Computed values

Crystal  Space group  System  Functional  Remark  Result
orthorhombic LaYO3  -  Sr_Y, substitution level 1/8  HSE  doubtful: the run may have ended in a false, metastable or unconverged electronic or spin state  largest on-site spin moment 0.202 μ_B
LaRhGa  P-62m  (10-10) surface, 12.3 Å film  r²SCAN  -  surface formation energy 1.12 J/m2
monoclinic NbCrB8  C2/m  -  SOGGA11  -  near-Fermi-level density of states (DOS, window half-width ≈ 0.4 eV) 0.255 states/eV per atom; maximum zone-centre phonon frequency ω_max of the modelled cell 882.6 cm-1
alpha-BiFeO3  -  Ni_Fe, substitution level 1/6  r²SCAN  -  energy of substitution 2.00 eV
orthorhombic SbAsTe3  Pnma  two-dimensional (2D) nanosheet, 1-layer  HSE06+D3  -  avg. NN distance r_NN 2.776 Å; thickness excluding van der Waals radii 6.589 Å; lattice constant a 4.086 Å; cell parameter along the b axis 10.05 Å
trigonal In2Bi2Se5  P-3m1  In_Se[0] (next to 3 Bi and 3 In), 36-atom cell, chemical potentials of the pure elements  r2SCAN+D3(BJ)  -  formation energy E_f 1.63 eV
tetragonal YCoSi  P4/nmm  -  HSE  -  near-Fermi-level density of states (DOS, window half-width ≈ 0.4 eV) 0.277 states/eV per atom
tetragonal Sc2HfRu3(1 0 1)  P4/mmm  film thickness 6.0 Å  r²SCAN  -  near-Fermi-level density of states (DOS, window half-width ≈ 0.2 eV) 0.564 states/eV per atom
tetragonal PuPt2Si2(1 0 0)  P4/nmm  film thickness 6.3 Å  r²SCAN  not the ground state  workfunction 4.10 eV
AuAg4  I4/mmm  -  MACE-MPA-0 (machine-learned potential)  -  average volume per atom 18.0 Å3/atom
TiTa2Ru4Al  R-3m  (11-20) surface, 8.7 Å film  r2SCAN+SOC  -  near-Fermi-level density of states (DOS, window half-width ≈ 0.2 eV) 0.545 states/eV per atom
BaMo6Te6  P-6  neutral Mo vacancy (site 1 of 2), 26-atom cell, from the pure elements  r²SCAN  -  formation energy E_f 2.36 eV
orthorhombic Mn3WFe2B4  Amm2  -  GGA-PBEsol  -  magnetic moment per atom 0.81 Bohr magnetons per atom
tetragonal LaRhP(1 1 0)  I4_1md  film thickness 4.3 Å  PET-MAD-S 1.6 (machine-learned potential)  -  surface formation energy 1.21 J/m2
tetragonal MgSc2Ru4Al  P4/mmm  V_Al[0], supercell size: 32 atoms  HSE  -  near-Fermi-level density of states (DOS, window half-width ≈ 0.4 eV) 0.403 states/eV per atom
orthorhombic HfZrTi6N8  Fmmm  -  PET-OMat-S (machine-learned potential)  -  average volume per atom 10.3 Å3/atom
triclinic V2OF4  P-1  v_O[0], supercell size: 28 atoms  HSE  -  theoretical max. energy gap near E_F 2.355 eV; theoretical energy separation between the highest filled and lowest empty states 2.355 eV; net μ_spin per cell 18 μ_B; largest on-site spin moment 2.378 μ_B
cubic Rh2ZnGe(1 1 0)  Fm-3m  film thickness 4.2 Å  optB88-vdW  doubtful: it includes the strain energy of another functional's geometry  surface formation energy 1.32 J/m2
CaSe2O5  C2/c  neutral Cu interstitial, 32-atom cell  r2SCAN0  doubtful: differences from other cells or methods may come from unequal k-meshes, smearings or other settings  largest on-site spin moment 0.189 μ_B
tetragonal MgZrSb(0 0 1)  P4/nmm  film thickness 14.7 Å  r²SCAN  -  surface formation energy 0.63 J/m2
CaMgIn  Pnma  (001) surface, 8.7 Å film  r2SCAN+SOC  -  near-Fermi-level density of states (DOS, window half-width ≈ 0.2 eV) 0.844 states/eV per atom
cubic InCr4CoSe8  F-43m  Cu_i[0], 28-atom cell, chemical potentials of the pure elements  GGA-PBEsol  -  formation energy E_f 0.91 eV
rhombohedral V3Cr3Ge2(10-10)  R32  film thickness 5.6 Å  r²SCAN  doubtful  workfunction 4.04 eV
Cu2C3S3  P-1  Re-for-S substitution (site 1 of 3), sublattice concentration 1/12  LDA  doubtful: it includes the strain energy of another functional's geometry  energy of substitution 4.04 eV
hexagonal TaN  P-62m  Ga_Ta (6-fold site), substitution level 1/18  optPBE-vdW  -  near-Fermi-level density of states (DOS, window half-width ≈ 0.4 eV) 0.139 states/eV per atom
Hf3Se2  I4/mmm  sheet, 3 layers  HSE06+D3(BJ)  -  near-Fermi-level density of states (DOS, window half-width ≈ 0.2 eV) 0.242 states/eV per atom
TaSiTe  P4/nmm  -  rVV10  without LO-TO splitting  ω_max(Γ) 386 cm-1
Sc2AlNbO7  Cm  -  r²SCAN  -  average volume per atom 13.0 Å3/atom
rhombohedral CaTiO3(10-11)  R-3  film thickness 4.4 Å  r2SCAN+rVV10  -  surface formation energy 1.18 J/m2
hexagonal Zr3Ru2NiGa3(10-10)  P-62m  film thickness 6.1 Å  HSE  -  theoretical bandgap 0.00 eV
tetragonal ordered ZrIn0.5Al0.5  P4/mmm  Si_Al, substitution level 1/8  r²SCAN  -  energy of substitution -0.21 eV
Ni3Te2Se4  C2/m  (010) surface, 5.5 Å film  r2SCAN+rVV10  -  near-Fermi-level density of states (DOS, window half-width ≈ 0.2 eV) 0.605 states/eV per atom